{"compound": "ordered Li2RhAl0.5Ga0.5", "space_group": "P-4m2", "method": "PET-OMAD-S (machine-learned potential)", "E_mix (ref. Li2RhGa and Li2RhAl, both F-43m) [meV/atom]": -1.359}